First-principles data

Formula  Space group  Method  Electron effective mass for density of states calculations [m_0]  NC (300 K) [per cm³]  Separation between the lowest conduction band and the next one of the same spin [eV]  Hole mass [m_0]  Valence-band density-of-states effective mass [m_0]  Effective DOS Nv (T = 300 K) [per cm³]
Co19Cu5O32  Cm, No. 8  r2SCAN+U  6.0  3.7e+20  0.01  17  6.3  3.9e+20